{"compound": "C31H19N3", "space_group": "Cc, No. 9", "method": "SCC-DFTB+LJ (tight binding)", "calculated energy gap [eV]": 2.78}